InGeO3 (C2/c) by r2SCAN => occupation n_4p per Ge atom 1.0, normalized first moment of the occupied Ge 4p projected density of states about the VBM -5.98 eV, occupation n_2p per O atom 5.0, normalized first moment of the occupied O 2p projected density of states about the VBM -4.24 eV